CH3C(C)CHC(C)CH3 on the (0001) surface of ruthenium precovered with 3.9 nitrogen atoms per nm², 1.02 nm² cell by rev-vdW-DF2 (remark: this method missed its lab check on clean surfaces; the layer rearranges into a higher form than its reference, and a lower one may exist; the search may have missed a lower arrangement of the layer) => formation energy with CH4(g) and H2(g) as reference states 5.61 eV, adsorption energy relative to that on the clean surface (positive = destabilized) 0.98 eV
amorphous mixed oxide of indium, gallium and zinc in the atomic proportions 2:1:2, O atom (of a hydroxyl; neighbours Ga at 1.88 Å (which has 4 O), Zn at 2.03 Å (4 O), Zn at 2.14 Å (6 O); H at 1.020 Å; 1.02 Å from the defect) at interstitial H (charge +1; as a hydroxyl; nearest metals Ga at 2.3 Å, Ga at 2.3 Å, Zn at 2.7 Å, In at 2.8 Å and Zn at 3.0 Å) by LAK ΔSCF on r2SCAN geometries (remark: a learned potential made the glass; without the cell's charged background, about 0.2 eV higher per unit of positive charge) => XPS chemical shift ΔEb of the O 1s level relative to its mean in the defect-free film 1.60 eV
the transition state of the gas-phase silylation MoO2I2 + SiH4 → MoO2(SiH3)I + HI, singlet path by ωB97X-D3(BJ) => magnitude of the imaginary wavenumber 204 cm^-1, r_Mo–H (extra reactant–reactant bond) 2.14 Å, MBO of the extra Mo–H bond between the two reactants 0.16, sum of Hirshfeld charges on the atoms of the first reactant -0.05 e
gas-phase dissociative ionization e⁻ + Si(nPr)(OMe)2 → Si(OMe)2 + nPr⁺ (rearranged) + 2 e⁻ by B2GP-PLYP-D3(BJ)//ωB97X-D3(BJ) (remark: not checked against measurements) => thermodynamic threshold (T = 0 K) 8.72 eV
Hf0.5Zr0.5O2 (polar orthorhombic Pca2₁) doped with Er on 6.25% of the cation sublattice and charge-balanced by vacancies on 1.56% of O sites, stress-free, one quasi-random Hf15Zr15Er2O63 cell, uniform polarization reversal through the tetragonal structure by r2SCAN+rVV10 (remark: 4f levels left out) => saddle-point volume per cation site 33.79 Å³, theoretical Eg (at the transition state) 4.20 eV
gas-phase abstraction Pt(CH3)3Cp + H → Pt(CH2)(CH3)2Cp + H2 by transition-state theory with Eckart tunneling on ωB97M-V//ωB97X-D3(BJ) (remark: not checked against measurements) => log10 rate constant (cm3 molecule-1 s-1, 100 °C, high-P limit) -15.2, log10 rate constant (cm3 molecule-1 s-1, 200 °C, high-P limit) -14.4, log10 rate constant (cm3 molecule-1 s-1, 300 °C, high-P limit) -13.9, log10 rate constant (cm3 molecule-1 s-1, 400 °C, high-P limit) -13.5
amorphous HfO2 with 6.7 OH per nm², reaction O-H* + WCl5 → O-WCl4* + HCl, 1.19 nm² cell, gas at 10 Pa by transition-state theory on r2SCAN+rVV10 (remark: this method missed its lab check on sticking probabilities; a higher saddle may lie on the way; one patch of a glass that a learned potential made; other bonds change too; the saddle may be that of another motion; with estimated vibrations) => log10 of the reverse rate constant in s⁻¹ at 250 °C 12.6, log10 of the reaction probability at 250 °C 0.0
gaseous Ga(CH2Ph)Cl2⁺, doublet, cation of: (benzyl)dichlorogallium by ωB97X-D3(BJ) => central atom–ligand distance d(Ga–C) 2.066 Å, central atom–ligand distance d(Ga–Cl) 2.088 Å, bond angle ∠(C–Ga–Cl) 115 deg, bond angle ∠(Cl–Ga–Cl) 130 deg
amorphous InGaZnO4, O atom (bonded to 3 In; 3.08 Å from the defect) at an O vacancy (charge 0; the missing O was bonded to 2 Ga and 1 Zn; nearest metals Ga at 1.4 Å, Ga at 1.5 Å, Zn at 2.8 Å, In at 2.9 Å and In at 3.4 Å) by LAK on r2SCAN geometries (remark: such values missed their lab check; a learned potential made the glass; includes a lasting rearrangement of the glass) => ¹⁷O quadrupole coupling constant (C_Q) 5.33 MHz
C2/m β-Ga2O3 as a free-standing (010) film of 10 cation layers, indexed on a 12.2 × 3.0 × 5.8 Å cell, with 3 HCl taken up on each face per 69 Å² cell by r2SCAN+rVV10 (remark: not checked against measurements; sensitive to the arrangement of H) => Δd_1,2/d_bulk (cation layers counted from the higher-vacuum-level face) 3.2 %, Δd_2,3/d_bulk (cation layers counted from the higher-vacuum-level face) -1.7 %, Δd_3,4/d_bulk (cation layers counted from the higher-vacuum-level face) 1.5 %, Δd_4,5/d_bulk (cation layers counted from the higher-vacuum-level face) -1.0 %, Δd_5,6/d_bulk (cation layers counted from the higher-vacuum-level face) 0.3 %, Δd_6,7/d_bulk (cation layers counted from the higher-vacuum-level face) -0.4 %
amorphous SiO2 with 4.1 OH per nm², reaction [C4H10O3P]* + Mo(CO)6 → [C4H10O3P]Mo(CO)5* + CO at a full inhibitor layer of butylphosphonic acid (bound by BuPO3H2 + OH* → PC4H10O3* + H2O; 3.4 per nm²), less one molecule per cell,, 1.45 nm² cell by r2SCAN+rVV10 (remark: not checked against measurements; an unconfirmed saddle; one patch of a glass that a learned potential made; the slab has a lower form) => transition-state level, with the zero of energy at the separated reactants 0.40 eV, activation barrier relative to the adsorbed state 1.25 eV
amorphous mixed oxide of indium, gallium and zinc in the atomic proportions 1:3:2, O atom (bonded to 2 Ga and 1 Zn; 2.91 Å from the defect) at interstitial H (charge -1; as H on metal; nearest metals Ga at 1.6 Å, Zn at 2.0 Å, Ga at 2.6 Å, Ga at 2.9 Å and Ga at 3.0 Å) by LAK on r2SCAN geometries (remark: such values missed their lab check; a learned potential made the glass; usually not the lowest form at this charge) => ¹⁷O quadrupole coupling constant (C_Q) 5.59 MHz
zircon (ZrSiO4), interstitial Mg (Mg_i), in the lowest form on its migration path by HSE06 (remark: not checked against measurements) => minimum eigenvalue of the elastic dipole tensor P(q = +2), electron chemical potential at the VBM (positive for a defect that expands the host) 6.1 eV, intermediate principal value of the elastic dipole tensor (positive = expansive) for charge state +2, Fermi level at the VBM 9.6 eV, largest principal elastic dipole component, q = +2, Fermi level referenced to and set at the VBM (positive sign for lattice dilation) 17.7 eV
the reaction CH2* → CH* + H* on Ni-terminated δ-Ni2Si(100) (axes b < a < c) by harmonic transition-state theory on optB88-vdW//rev-vdW-DF2 (remark: the same calculation in rev-vdW-DF2 missed its lab check on barriers) => log10 of the forward rate constant in s⁻¹ at 200 °C 4.4, log10 of the forward rate constant in s⁻¹ at 300 °C 5.9, log10 of the forward rate constant in s⁻¹ at 400 °C 7.0, log10 of the reverse rate coefficient in s⁻¹ per surface site at 300 °C, for unit coverages of the reacting species 8.1
Mo(C6H6) adsorbed on Mo(110) with a precoverage of 4.5 CN nm⁻², 1.12 nm² cell by r2SCAN+rVV10//rev-vdW-DF2 (remark: the same calculation in rev-vdW-DF2 missed its lab check on clean surfaces; the layer rearranges into a higher form than its reference, and a lower one may exist; it binds differently on the clean surface) => adsorption energy relative to that on the clean surface (positive = destabilized) -0.28 eV
tetragonal P42/nmc HfO2 with Ti substituting 18.8% of the cations, stress-free, one quasi-random Hf26Ti6O64 cell by HSE06 (remark: not checked against measurements; the tetragonal cell is distorted, and is tetragonal only on average) => smallest of the three pseudocubic lattice parameters 5.030 Å, middle pseudocubic lattice parameter 5.046 Å, longest pseudocubic lattice constant 5.265 Å
diamond (C), O-vacancy pair (O_C–V_C), charge 0, spin 1, about C3v symmetry, nucleus: C with 3 C at 1.49 to 1.50 Å, with the most spin, mean of 3 alike by HSE06 => smallest-magnitude principal value of the ¹³C hyperfine tensor 107 MHz, principal ¹³C hyperfine coupling constant of intermediate magnitude 107 MHz, largest-magnitude principal value of the ¹³C hyperfine tensor 190 MHz, core-polarization contribution to the ¹³C isotropic hyperfine coupling constant -30.8 MHz
Ir/Ir(111), single adatom at an A-type step with alternating Ir and Al edge atoms by transition-state theory on RPBE with r2SCAN+rVV10's prefactor (remark: the same calculation in r2SCAN+rVV10 missed its lab check on barriers; the adatom is metastable, as it's lower once it enters or rearranges the surface; the added element's arrangement is assumed) => per-path rate constant for interlayer hopping down the step at 25 °C 0.0055 s⁻¹, per-path rate constant for interlayer hopping down the step at 100 °C 5.1 s⁻¹, per-path rate constant for interlayer hopping down the step at 250 °C 12000 s⁻¹, per-path rate constant for interlayer hopping down the step at 400 °C 940000 s⁻¹
amorphous HfO2 layer between (001)-oriented TiN electrodes, added O atom (bonded to 1 Ti at 1.89 Å and 2 Hf at 2.00 to 2.05 Å; 1.7 Å into the amorphous HfO2 from the electrode's outer plane) at interstitial O (1.7 Å into the amorphous HfO2 from the electrode's outer plane) in a stack by LAK ΔSCF on r2SCAN geometries (remark: atoms' shifts narrowly missed their lab check; one small model of the interface; the stack has a lower, rebuilt form; includes a wider rearrangement of the stack; atoms move off their sites; the shift's zero is unsure by a few tenths of an eV) => EB(O 1s) − ⟨EB⟩(O 1s in defect-free amorphous HfO2, 3–5.5 Å from the metal) -0.96 eV
Si3H8 on clean Cu(111), coverage 1.14 per nm², intact by r2SCAN+rVV10 (remark: partly dissociated, with a bond stretched by over 18%) => shortest Si_ads–Cu_surf bond distance 2.28 Å, shortest H_ads–Cu_surf bond distance 1.66 Å, largest change in silicon-silicon bond length on adsorption 0.476 Å, maximum change in Si–H bond length upon adsorption 0.154 Å
H-decorated O vacancy near the interface of amorphous Al2O3 on amorphous InGaZnO4, 5.1 Å into the amorphous Al2O3 from interface 2 by HSE06 (remark: one site in one model) => net spin magnetic moment in charge state +1 0.00 μB, shortest bond distance from the H atom, to a neighbouring Al, charge state +1 1.581 Å, intrinsic atomic orbital charge, H atom, q = +1 -0.27 e
Σ3 (11-1)/(-1-15)[1-10] asymmetric tilt grain boundary in CsCl-type NiAl by LAK + Landauer transport (remark: the same calculation in r2SCAN missed its lab check on pure metals' clean boundaries) => RA product 0.552 fΩ m², average electron reflection coefficient, incident from the (11-1) grain 39.0 %, average electron reflection coefficient, incident from the (-1-15) grain 33.6 %, ballistic Landauer conductance per unit area 0.6575 ×10¹⁵ S/m²
H scission step SiH3OC(CH3)(CHC(CH3)(O))* → SiH2OC(CH3)(CHC(CH3)(O))* + H* on the (211) facet of Rh by r2SCAN+rVV10//rev-vdW-DF2 (remark: the same calculation in rev-vdW-DF2 missed its lab check; a lower, chelated state may have been missed; it probably has a faster way to split; the saddle is mainly another motion than the bond's breaking; the slab's lower magnetic state isn't used) => ETS − EIS, with the adsorbed reactant as initial state 0.08 eV
CH3CH2C–ScSi(010) adsorption system (scandium/silicon surface termination, Miller indices in the c < a < b setting) by optB88-vdW//rev-vdW-DF2 (remark: the same calculation in rev-vdW-DF2 missed its lab check; the program warned about an electronic state) => formation energy with CH4(g) and H2(g) as reference states 2.48 eV
parallel bilayer of HfSe2 on GaSe in AbbA AbC stacking, sites lettered from the bottom, anions in capitals, strained to a common lattice by HSE06-D3(BJ) on r2SCAN+rVV10 geometries (remark: not checked against measurements) => electrostatic potential of the top vacuum region relative to the bottom one -78.4 mV
gaseous tetrakis(dimethylamino)germane (Ge(NMe2)4), Ge atom (bonded to 4 N), isolated molecule by r2SCAN on r2SCAN+rVV10 geometries => ground-state partial charge on Ge from Bader analysis 2.12 e, Bader charge on core-ionised Ge, counting the hole's positive charge 2.28 e
second transition state in the aqueous cleavage of the Si-O bond of SiF3-OSO2OH (a cluster model of SiO2 in sulfuric acid) by HF2⁻, 3 further explicit waters, etchant at 1 mol/L, associative path; at this point: Si-O forms by ωB97M-V/SMD//B3LYP-D4 => Si(central)–O(leaving) Wiberg index 0.59, IAO charge on the central Si atom 2.04 e, charge of the departing O atom in the intrinsic atomic orbital basis -0.95 e, Si-O WBO (bond being formed) 0.07
4H-SiC(0001) with bilayer-height steps and H termination away from the reaction site, reaction SiHCl(g) → SiHCl* (addition to dangling bonds; the Si atom bridges the two sites) at two neighbouring atoms of a step's edge (bare C and bare C), 2.62 nm² cell by RPBE//r2SCAN+rVV10 (remark: r2SCAN+rVV10 missed its lab check on barriers; a spin crossing wasn't calculated) => Ea from the adsorbed state 0.03 eV, ΔE‡ measured from the infinitely separated reactants -2.46 eV, activation energy of the reverse reaction 0.36 eV
one Hf atom on free-standing monolayer 1T-SnS2 with two S vacancies, one in each face and as close as they can be, where it lands, in a periodic sheet of 46 atoms by HSE06+rVV10 on r2SCAN+rVV10 geometries => highest occupied level relative to vacuum on the atom side -6.31 eV, lowest unoccupied level relative to vacuum on the atom side -4.70 eV
gaseous Ru(CO)(PF3), name: carbonyl(trifluorophosphine)ruthenium by CCSD(T)//ωB97X-D3(BJ) (remark: not checked against measurements; a ground state's spin is unsure) => ionization energy without geometry relaxation 7.81 eV, IP_ad 7.50 eV, EA_v 1.13 eV, EA (adiabatic) 1.54 eV
amorphous mixed oxide of indium, gallium and zinc in the atomic proportions 1:3:6, In atom (neighbours O at 2.10, 2.13, 2.17, 2.18 and 2.20 Å; nearest metal Ga at 3.06 Å; 5.06 Å from the defect) at an O vacancy (charge +1; the missing O was bonded to 1 Ga and 2 Zn; nearest metals Zn at 1.8 Å, Ga at 1.8 Å, Ga at 2.8 Å, Zn at 2.9 Å and Zn at 3.4 Å) by LAK on r2SCAN geometries (remark: not checked against measurements; a learned potential made the glass; it may ionize in a larger cell; the isotropic part lacks core polarization; this form is never the stable one in HSE06) => ¹¹⁵In hyperfine tensor average (Axx + Ayy + Azz)/3 87.0 MHz, smallest-magnitude principal value of the ¹¹⁵In hyperfine tensor 86.0 MHz, middle eigenvalue of the In-115 hyperfine matrix (ordered by magnitude) 86.0 MHz, ¹¹⁵In A-tensor principal value (largest by absolute value) 91.0 MHz
Σ19 (32-50) twin boundary in WC-type MoP by PBEsol (remark: not checked against measurements) => work of separation 4.18 J m⁻²